free-standing (110) slab of tetragonal (P42/nmc) ZrO₂ with 12 cation layers, indexed on a 3.6 × 3.6 × 5.2 Å cell, bare | r2SCAN+rVV10 (remark: not checked against measurements; it may have no barrier to the lower form; only metastable) | average cation Bader charge in cation layer 1 from the surface (averaged over both surfaces): 2.60 e | average cation Bader charge in cation layer 2 from the surface (averaged over both surfaces): 2.67 e | average cation Bader charge in cation layer 3 from the surface (averaged over both surfaces): 2.69 e | average cation Bader charge in cation layer 4 from the surface (averaged over both surfaces): 2.69 e | average cation Bader charge in cation layer 5 from the surface (averaged over both surfaces): 2.68 e | average cation Bader charge in cation layer 6 from the surface (averaged over both surfaces): 2.68 e